DFT results

RbCdRuCl6 [C2] was studied in r2SCAN+rVV10 shifted to the HSE06 gap, where its refractive index at 589 nm normal to the bc plane equals 1.85, its refractive index nc at 589 nm equals 2.07 and its real part of the refractive index for E ∥ b at 589 nm equals 2.20.

Within r2SCAN shifted to the HSE06 gap, ordered Mg0.5Hg0.5S [P-4m2] is found to have a refractive index perpendicular to the c axis at 589 nm of 2.68 and a refractive index nc at 589 nm of 2.53.

Na3AmI6 [C2] was studied in r2SCAN+rVV10 shifted to the HSE06 gap, where its RI at 589 nm (53° from the c axis) equals 1.62, its index of refraction at 589 nm along a principal axis tilted 18° from b equals 2.00 and its 589 nm refractive index along an indicatrix axis inclined at 29° to a equals 2.04.

TlCrCl3 [Pnma] was studied in r2SCAN+U+rVV10 shifted to the HSE06 gap, where its na(589 nm) equals 2.01, its real part of the refractive index for E ∥ b at 589 nm equals 2.04 and its refractive index nc at 589 nm equals 2.04.